Calculated properties

Q: What does r2SCAN give for AlGaCdS₄ (space group No. 82) (gap: G0W0, wavelength: 589, thickness: 500)?
A: The theoretical Kane energy at the minimum direct band gap is 8.34 eV.

Task: estimate the r²SCAN+rVV10 result for HfMg₂Se₄ (space group No. 65) (gap: HSE06, wavelength: 589, thickness: 500).
Answer: theoretical Kane energy at the minimum direct band gap 1.29 eV

Task: estimate the r2SCAN result for ordered Sr₀.₅Ca₀.₅SiF₆ (space group No. 166) (gap: G0W0, wavelength: 157, thickness: 500).
Answer: theoretical Kane energy at the minimum direct band gap 0.00 eV

Q: What does r2SCAN give for ScCsGeSe₄ (space group No. 82) (gap: G0W0, wavelength: 589, thickness: 500)?
A: The theoretical Kane energy at the minimum direct band gap is 0.05 eV.

Q: What does r²SCAN+rVV10 give for CrCaSb (space group No. 129) (gap: HSE06, wavelength: 589, thickness: 500)?
A: The theoretical Kane energy at the minimum direct band gap is 0.00 eV.